Calculated properties

## m-hafnium dioxide, substitutional Nb on the Hf site adjacent to F in an interstitial position, charge +1, spin 1/2, about C1 symmetry, nucleus: Hf with 7 O at 2.06 to 2.22 Å, 2.18 Å from the atom with the most spin
PBEsol on HSE06 geometries results
remark: the isotropic part lacks core polarization
isotropic ¹⁷⁷Hf hyperfine coupling a: -14.9 MHz
axial ¹⁷⁷Hf hyperfine coupling b (A∥ = a + 2b): -0.58 MHz